ScSbSe3 [P21/m], -2% uniaxial strain along [100] by PET-OMAD-S+D3(BJ) (machine-learned potential) -> volume 23.9 Å³ per atom
Ir$_{2}$Ti [Cmmm] by PET-OMat-S (machine-learned potential) -> volume 14.8 Å³ per atom